crystal & symmetry & theory & formation energy per atom [eV per atom] & observed \\
\hline
vacancy-ordered double perovskite Cs2RuBr6 & - & r2SCAN+rVV10 & -1.2 & - \\
RePO3Cl6 & P2_1/c & r2SCAN+rVV10 & -1.2 & - \\
FeU3(PO4)6 & R3 & r2SCAN+U & -2.8 & - \\
Cs4PuO5 & I4 & r2SCAN+rVV10 & -2.2 & - \\
Hf2Zr3Zn & P4/mmm & DFT (r2SCAN) & -0.1 & - \\
C11H8Cl2N2O2 & P-1 & r2SCAN+rVV10 & -0.1 & - \\
HfCl2 & P2_1/m & r2SCAN+rVV10 & -1.8 & - \\
LaY2Ni6 & P6/mmm & DFT (r2SCAN) & -0.3 & - \\
Sc7Pd2Te2 & Imm2 & DFT (r2SCAN) & -0.8 & - \\
SrSiO3 & Pna2_1 & DFT (r2SCAN) & -3.2 & SrSiO3 (C2/c): formation enthalpy = -371.2 kcal/mol (single crystal, 298 K) \\
Na4MnO4 & P-1 & r2SCAN+U & -1.7 & - \\
Sc7As2Te2 & Imm2 & DFT (r2SCAN) & -1.1 & - \\